Calculated properties

| Formula | Symmetry | Functional | Remark | Maximum zone-center phonon frequency (no LO-TO splitting) [cm-1] |
|---|---|---|---|---|
| V2Se3 | R-3c | DFT-HSE06 | not the ground state; doubtful; without LO-TO splitting | 333 |